ZnTe, interstitial Fe atom (Fe$_\text{i}$) / HSE06 (remark: the guest may have taken a host atom's site) / d$_{min}$(Fe–Zn), q = 0: 2.40 Å / d$_{min}$(Fe–Zn), q = -1: 2.46 Å